We ran r2SCAN+rVV10 on scheelite-type RbIO4 (without spin polarization) and found that its calculated smallest direct gap is 3.30 eV.
We ran HSE06 on 1T-TiS2 and found that its calculated smallest direct gap is 1.12 eV.